DFT results

crystal, symmetry, method, result
monoclinic LN, C2/m, DFT-r2SCAN, mean Bader basin volume (Li) 3.4 Å³; mean Bader basin volume (Nb) 9.1 Å³; mean Bader basin volume (O) 16.0 Å³
monoclinic Y4Ta2Ga3C3, C2/c, DFT-r2SCAN, volume 18 Å³ per atom